interstitial H in non-crystalline In-Si oxide of metal ratio In:Si = 14:1, mean over samples by DD-PBE0 + transition-state theory with r2SCAN prefactors (remark: a learned potential made the glass; the activation energy is too high, to judge by measurements on In-Ga-Zn oxides) -> log10 of the defect's diffusivity in cm²/s (charge +1, at 100 °C) -17.9, log10 of the defect's diffusivity in cm²/s (charge +1, at 200 °C) -14.4, log10 of the defect's diffusivity in cm²/s (charge +1, at 300 °C) -12.2, log10 of the defect's diffusivity in cm²/s (charge +1, at 400 °C) -10.6